compound & space group & method & relative increase in electrical resistivity with temperature at 300 K [% per K] & electrical resistivity at 77 K [micro-ohm cm] & electrical resistivity ρ at 300 K of a 8 nm wire oriented along the most favourable of the three axes [micro-ohm cm] & current-weighted average electron MFP ⟨ℓ⟩ at 300 K [nm] & Drude lifetime τ_D at T = 300 K [fs] & κ_e (Wiedemann–Franz, 300 K) [W m-1 K-1] \\
\hline
La₆Pd₁₃Zn₄ intermetallic & Im3̄m & r2SCAN & 0.34 & 9.0 & 72 & 6.8 & 16 & 17 \\
titanium vanadium carbide (Ti₂V₃C₄) & C2/m & r2SCAN & 0.47 & 2.4 & 57 & 5.2 & 14 & 19 \\
samarium nickel silicide (SmNiSi₂) & Cmcm & r2SCAN & 0.39 & 2.4 & 29 & 7.9 & 11 & 38 \\
Ta₂MoRh intermetallic & Fm3̄m & r2SCAN & 0.36 & 5.2 & 41 & 3.3 & 5.7 & 24 \\
Ti4AuInN2 & P-6m2 & PBEsol+SOC & 0.42 & 4.1 & 55 & 5.7 & 14 & 17 \\
strontium platinum silicide (SrPtSi₃) & I4mm & PBEsol+SOC & 0.39 & 2.6 & 39 & 8.4 & 11 & 33 \\
NdNiSn & Pnma & r2SCAN & 0.35 & 15 & 68 & 3.0 & 7.7 & 9.4 \\
fcc H₂Y & - & r2SCAN & 0.41 & 2.1 & 27 & 9.6 & 14 & 46 \\
Dy₄NiGa₁₂ intermetallic & Im3̄m & r2SCAN & 0.35 & 4.5 & 59 & 12 & 16 & 28 \\
Y3As2S & Immm & r2SCAN & 0.37 & 2.2 & 33 & 13 & 16 & 44 \\
SrPd₂In₅ intermetallic & Immm & r2SCAN & 0.34 & 3.2 & 34 & 14 & 14 & 48 \\
orthorhombic GePt & - & r2SCAN & 0.35 & 4.5 & 34 & 8.9 & 11 & 33 \\